Q: What does scalar-relativistic r²SCAN give for a neutral Ge atom interacting with a neutral Nb atom in vacuum (pair potential normalized to the Coulomb repulsion of the bare nuclei, lowest electronic state obtained) (remark: not checked against measurements)?
A: The screening function (0.7 Å apart) is 0.0228, the screening function (0.8 Å apart) is 0.0156, the screening function (0.9 Å apart) is 0.0111, the screening function (1 Å apart) is 0.00793, the screening function (1.1 Å apart) is 0.00566 and the screening function (1.2 Å apart) is 0.00398.

Q: What does scalar-relativistic r²SCAN give for a neutral Si atom interacting with a neutral Sr atom in vacuum (pair potential normalized to the Coulomb repulsion of the bare nuclei, lowest electronic state obtained) (remark: not checked against measurements)?
A: The screening function (0.2 Å apart) is 0.260, the screening function (0.25 Å apart) is 0.201, the screening function (0.3 Å apart) is 0.157, the screening function (0.35 Å apart) is 0.125, the screening function (0.4 Å apart) is 0.103 and the screening function (0.45 Å apart) is 0.0859.

Q: What does scalar-relativistic r²SCAN give for a neutral S atom interacting with a neutral Au atom in vacuum (pair potential normalized to the Coulomb repulsion of the bare nuclei, lowest electronic state obtained) (remark: not checked against measurements)?
A: The screening function (0.7 Å apart) is 0.0227, the screening function (0.8 Å apart) is 0.0157, the screening function (0.9 Å apart) is 0.0107, the screening function (1 Å apart) is 0.00731, the screening function (1.1 Å apart) is 0.00497 and the screening function (1.2 Å apart) is 0.00335.

Q: What does scalar-relativistic r²SCAN give for a pair of neutral Sr atoms in vacuum (pair potential normalized to the Coulomb repulsion of the bare nuclei, lowest electronic state obtained) (remark: not checked against measurements)?
A: The screening function (1.3 Å apart) is 0.00436, the screening function (1.4 Å apart) is 0.00333, the screening function (1.5 Å apart) is 0.00258, the screening function (1.6 Å apart) is 0.00199, the screening function (1.8 Å apart) is 0.00120 and the screening function (2 Å apart) is 0.000740.

Q: What does scalar-relativistic r²SCAN give for a neutral V atom interacting with a neutral Ga atom in vacuum (pair potential normalized to the Coulomb repulsion of the bare nuclei, lowest electronic state obtained) (remark: not checked against measurements; r2SCAN's free V atom has a configuration that isn't the lowest in CCSD(T))?
A: The screening function (1.5 Å apart) is 0.00152, the screening function (1.6 Å apart) is 0.00103, the screening function (1.8 Å apart) is 0.000311, the screening function (2 Å apart) is -9.59e-05 and the screening function (2.2 Å apart) is -0.000308.

Q: What does scalar-relativistic r²SCAN give for a neutral C atom interacting with a neutral Rh atom in vacuum (pair potential normalized to the Coulomb repulsion of the bare nuclei, lowest electronic state obtained) (remark: not checked against measurements)?
A: The screening function (1 Å apart) is 0.00634, the screening function (1.1 Å apart) is 0.00296, the screening function (1.2 Å apart) is 0.000720, the screening function (1.3 Å apart) is -0.000752 and the screening function (1.4 Å apart) is -0.00169.

Q: What does scalar-relativistic r²SCAN give for a neutral Ar atom interacting with a neutral As atom in vacuum (pair potential normalized to the Coulomb repulsion of the bare nuclei, lowest electronic state obtained) (remark: not checked against measurements)?
A: The screening function (0.5 Å apart) is 0.0675, the screening function (0.6 Å apart) is 0.0443, the screening function (0.7 Å apart) is 0.0309, the screening function (0.8 Å apart) is 0.0227, the screening function (0.9 Å apart) is 0.0170 and the screening function (1 Å apart) is 0.0127.

Q: What does scalar-relativistic r²SCAN give for a neutral Ne atom interacting with a neutral Cl atom in vacuum (pair potential normalized to the Coulomb repulsion of the bare nuclei, lowest electronic state obtained) (remark: not checked against measurements)?
A: The screening function (0.4 Å apart) is 0.134, the screening function (0.45 Å apart) is 0.115, the screening function (0.5 Å apart) is 0.0980, the screening function (0.6 Å apart) is 0.0665, the screening function (0.7 Å apart) is 0.0443 and the screening function (0.8 Å apart) is 0.0300.